formula; symmetry; method; result
BaBiSbO6; P-31c; r2SCAN; "occupation n_5s per Sb atom 0.7; band center ε_5s − E_VBM of occupied Sb states -7.01 eV; occupation n_5p per Sb atom 1.0; band center ε_5p − E_VBM of occupied Sb states -3.68 eV; occupation n_2p per O atom 5.0; band center ε_2p − E_VBM of occupied O states -1.56 eV"
Sr3Ge2P4; P21/c; r2SCAN+rVV10 shifted to the HSE06 gap; "principal refractive index at 589 nm (3° from a) 3.62; index of refraction for b-polarized light (589 nm) 3.70; refractive index at 589 nm for light polarized nearly perpendicular to the ab plane 4.01"
orthorhombic ScCdSn; Cmmm; r2SCAN; "imaginary part of the dielectric constant due to interband transitions at 0.5 eV 53; imaginary part of the dielectric constant due to interband transitions at 0.75 eV 38; imaginary part of the dielectric constant due to interband transitions at 1 eV 29; imaginary part of the dielectric constant due to interband transitions at 1.25 eV 26; imaginary part of the dielectric constant due to interband transitions at 1.5 eV 34; imaginary part of the dielectric constant due to interband transitions at 2 eV 25"
trigonal Ce2N2S; P-3m1; r2SCAN; "minimum cerium–nitrogen bond distance d_min 2.29 Å; minimum cerium–sulfur bond distance d_min 2.98 Å"
rhombohedral Na3PtGa3O8; R-3m; r2SCAN + spin-orbit coupling; "hole-band spin splitting 0.00 meV; valence-band spin-splitting coefficient α 0.00 eV Å; spin-orbit-induced spin splitting in the conduction band 0.00 meV; conduction-band spin-splitting coefficient α 0.00 eV Å"
orthorhombic C5H6OS; P2_12_12_1; r2SCAN+rVV10; "E_hull 227 meV/atom; cohesive energy E_c 4.62 eV atom⁻¹; density 1.45 g/cc"
tetragonal Ti2CrNi; P4/mmm; r2SCAN; "mean Bader basin volume V_Bader of Ti 10.6 Å3; mean Bader basin volume V_Bader of Cr 16.5 Å3; mean Bader basin volume V_Bader of Ni 17.2 Å3"
monoclinic Sr2ZnBiAs; P2_1/m; r2SCAN+rVV10; energy spacing of the two uppermost valence bands 0.54 eV
FrCo(SO4)2; P-1; r2SCAN+U; mean atomic volume 15.6 Å³ per atom
cubic UCu4Au; F-43m; r2SCAN; "imaginary part of the dielectric constant due to interband transitions at 0.5 eV 101; imaginary part of the dielectric constant due to interband transitions at 0.75 eV 61; imaginary part of the dielectric constant due to interband transitions at 1 eV 29; imaginary part of the dielectric constant due to interband transitions at 1.25 eV 11; imaginary part of the dielectric constant due to interband transitions at 1.5 eV 12; imaginary part of the dielectric constant due to interband transitions at 2 eV 19"
Cu2ZnO4; I41/a; r2SCAN; bulk modulus K 165 GPa
rhombohedral B2O3 (boron trioxide); R-3c; r2SCAN+rVV10; minimum boron–oxygen bond distance d_min 1.37 Å